formula & theory & remark & interstitial F migration energy along [-111] [eV] & interstitial F migration energy along [1-45] [eV] \\
\hline
F diffusion along the Σ7 (321)[-111] symmetric tilt grain boundary in bcc W & GGA-PBEsol & the same calculation in r2SCAN missed its lab check & 0.41 & 3.23 \\